Simulation summary

compound	space group	system	theory	enthalpy of formation [eV per atom]	lab value
Tl2HgS2	C2/m	-	r2SCAN+rVV10	-0.3	-
V3MnN	Pm-3m	-	r2SCAN	-0.6	-
CaNi2B	P6222	-	PBE	-0.3	-
orthorhombic Nb<sub>2</sub>B<sub>3</sub>	No. 63	-	PBE	-0.8	-
orthorhombic LuPtSi<sub>2</sub>	No. 71	-	r2SCAN	-1.0	-
orthorhombic Na<sub>2</sub>ZnH<sub>4</sub>	No. 70	-	r2SCAN	-0.2	-
rhombohedral Cs<sub>2</sub>Sm<sub>4</sub>O<sub>7</sub>	No. 155	-	r2SCAN	-2.9	-
cubic LuNi<sub>4</sub>Au	No. 216	-	r2SCAN	-0.4	-
hexagonal RbAs<sub>4</sub>O<sub>6</sub>I	No. 191	-	r2SCAN+rVV10	-1.4	-
tetragonal Sr<sub>4</sub>Ni<sub>2</sub>Ti<sub>2</sub>O<sub>11</sub>	No. 139	-	r2SCAN	-2.7	-
Ca2PtO4	Pbam	-	r2SCAN	-2.2	-
orthorhombic BaCuSi<sub>2</sub>O<sub>6</sub>	No. 63	-	r2SCAN	-2.7	-
tetragonal Hf<sub>2</sub>PdSb<sub>3</sub>	No. 115	-	r2SCAN	-0.5	-
hexagonal Pd<sub>2</sub>TlSb	No. 187	-	LDA	-0.3	-
Ba2ZnBr4F2	P-4m2	-	r2SCAN	-2.6	-
rhombohedral Ag<sub>3</sub>SI	No. 146	-	r2SCAN	-0.2	-
trigonal Rb<sub>2</sub>LiMoCl<sub>6</sub>	No. 164	-	r2SCAN+U+rVV10	-1.9	-
monoclinic Hf<sub>4</sub>CuSi<sub>4</sub>	No. 12	-	PBE	-0.8	-
orthorhombic K<sub>2</sub>SnSeS	No. 62	-	r2SCAN+rVV10	-1.1	-
rhombohedral Li<sub>2</sub>Be<sub>3</sub>GeN<sub>4</sub>	No. 160	-	r2SCAN	-0.8	-
inverse spinel Mg<sub>2</sub>TiO<sub>4</sub>	No. 74	-	r2SCAN+rVV10	-3.2	Mg2TiO4 (Fd-3m): formation enthalpy = -2164 kJ/mol (298 K)
monoclinic ThZrO<sub>4</sub>	No. 11	-	HSE06	-3.7	-
rhombohedral Ni<sub>4</sub>Sn<sub>3</sub>Sb<sub>3</sub>As<sub>6</sub>	No. 146	no spin	r2SCAN	-0.2	-
monoclinic K<sub>2</sub>Zr<sub>2</sub>O<sub>5</sub>	No. 15	-	r2SCAN	-3.1	-